1. bixbyite In2O3 (Ia-3), interstitial C, in the lowest form on its migration path: HSE06 (remark: a rival form or path lies close; not checked against measurements) P_min (q = +4, E_F at VBM), lowest principal value of the elastic dipole tensor P_ij (P > 0 for expansion) 19.1 eV, second-largest principal value of the elastic dipole tensor P_ij at q = +4 with the Fermi level at the valence band edge (positive sign for expansion) 24.8 eV, highest principal component of the elastic dipole tensor, P_max (charge state +4, Fermi level at the valence band maximum, positive for expansion of the host) 26.4 eV
2. one Li atom on free-standing monolayer 1H-MoS2 with a vacancy of one Mo and three of its S neighbours (cut from the upper face), where it lands from below: r²SCAN+rVV10 Li Bader charge 0.91 e, Hirshfeld magnetic moment of Li 0.01 μ_B, total magnetic moment 1 μ_B, nearest-neighbor Li–S distance 2.37 angstrom
3. threefold-coordinated C atom (Si_3≡C•) near the interface of SiO2 on polar 4H-SiC faces, 0.8 Å into the 4H-SiC from interface 2, the C face, (000-1), of 4H-SiC against SiO2, total charge 0, reaction: C-H + H2O → C-OH + H2: r²SCAN+rVV10 + transition-state theory with a kT/h prefactor (remark: one path at one site in one model; not checked against measurements) log10 k_r (s⁻¹, ZPE-corrected, T = 125 °C) -34.6, log10 k_r (s⁻¹, ZPE-corrected, T = 400 °C) -15.0
4. electron-attachment-induced cleavage of vapor-phase InCl2I into neutral InCl2 and the atomic iodine anion: r²SCAN-D4//ωB97X-D3(BJ) (remark: not checked against measurements) thermochemical threshold E_th(0 K) -0.44 eV
5. low-density non-crystalline InGaZnO4 (mass density 5.53 g/cm³), nearest metal to an H on metal at an O vacancy holding one H (charge +1): r²SCAN ΔSCF (remark: not checked against measurements; a learned potential made the glass; without the cell's charged background, about 0.2 eV higher per unit of positive charge; some sites include a lasting rearrangement of the glass) mean Ga 2p core-level binding-energy shift over 14 Ga sites (relative to the Ga mean in the defect-free film) 0.20 eV, minimum Ga 2p core-level binding-energy shift over 14 Ga sites (relative to the Ga mean in the defect-free film) -0.35 eV, Ga 2p BE shift vs. the defect-free film's Ga mean (highest of 14 sites occupied by Ga) 0.86 eV, mean core-level binding-energy shift ΔE_B of Ga 2p (11 sites bonded to 3 O and 1 H, zero at the Ga average of the defect-free film) 0.22 eV, mean core-level binding-energy shift ΔE_B of Ga 2p (3 sites bonded to 4 O and 1 H, zero at the Ga average of the defect-free film) 0.15 eV, mean Zn 2p core-level binding-energy shift over 4 Zn sites (relative to the Zn mean in the defect-free film) 0.62 eV
6. one platinum atom incorporated on the nickel sublattice of NiAl at 4.3 Å below the aluminum-terminated (100) face: rev-vdW-DF2 (remark: this method missed its lab check on pure metals; the clean slab may be magnetic) reaction energy for substituting Pt for Ni, consuming solid Pt and forming ferromagnetic solid Ni -0.50 eV
7. fluorite-type AuGa2, structure optimized with r2SCAN: r²SCAN+SOC + Boltzmann transport with a constant mean free path (remark: the same calculation in r2SCAN missed its lab check) Hall carrier density at 295 K from the absolute value of the average Hall coefficient 9.98 ×10²² cm⁻³, Hall mobility per nanometre of carrier mean free path (T = 295 K) 0.556 cm²/Vs
8. amorphous Al2O3 with 7.2 OH per 100 Å² of surface, reaction O-[C4H12NSi]* + Mo(NtBu)2(NMe2)2 → O-Mo(NtBu)2(NMe2)* + [C4H12NSi]NMe2 (Mo(NtBu)2(NMe2)2 = bis(tert-butylimido)bis(dimethylamido)molybdenum) at a full inhibitor layer of bis(dimethylamino)dimethylsilane (bound by SiMe2(NMe2)2 + H* → SiC4H12N* + C2H7N; 1.8 per nm²), 10 Pa gas pressure, 1.11 nm² cell: transition-state theory on r²SCAN+rVV10 (remark: not checked against measurements; a higher saddle may lie on the way; an unconfirmed saddle; crowded by its periodic images; one patch of a glass that a learned potential made; the slab has a lower form; with estimated vibrations) lg(A/s⁻¹) for the forward reaction of the adsorbed reactant, T = 250 °C 9.5, log10 of the rate constant from the adsorbed state in s⁻¹ at 250 °C -23.4